| compound | symmetry | case | method | harmonic wavenumber (64-site cell, one k-point) [cm-1] |
|---|---|---|---|---|
| diamond-cubic germanium | Fd-3m, no. 227 | substitutional N atom (N(Ge)), at the measured lattice, charge +1, Td symmetry, local vibrational mode: the only one, 3-fold degenerate | RPBE | 392 |